DFT results

interstitial hydrogen in amorphous indium gallium zinc oxide (In:Ga:Zn = 5:1:6) / HSE06 (relaxed in HSE06) (remark: a learned potential made the glass; not checked against measurements; the RPA puts such levels lower in energy; some of its traps are shallow in r2SCAN, and may ionise in a larger cell) / standard deviation over sites of the transition level (+1/-1): 0.21 eV / standard deviation over sites of the transition level (+1/-1, after any downhill hop at each charge): 0.19 eV
interstitial hydrogen in amorphous indium gallium zinc oxide (In:Ga:Zn = 3:1:1) / DFT-r2SCAN (remark: a learned potential made the glass; not checked against measurements; the RPA puts such levels lower in energy) / standard deviation over sites of the transition level (+1/-1, counting only the hydride at -1): 0.15 eV
interstitial oxygen in amorphous indium gallium zinc oxide (In:Ga:Zn = 5:1:3) / DFT-HSE06 (remark: a learned potential made the glass; not checked against measurements, and a related check on crystals missed) / standard deviation over sites of the transition level (0/-2): 0.12 eV / standard deviation over sites of the transition level above valence band (0/-2): 0.15 eV
amorphous indium zinc oxide (In:Zn = 1:1 in atomic ratio) with interstitial hydrogen / HISS (remark: a learned potential made the glass; not checked against measurements; some of its traps are shallow in r2SCAN, and may ionise in a larger cell) / standard deviation over sites of the transition level (+1/-1): 0.27 eV / standard deviation over sites of the transition level (+1/-1, after any downhill hop at each charge): 0.26 eV / standard deviation over sites of the transition level (+1/-1, counting only the hydride at -1): 0.25 eV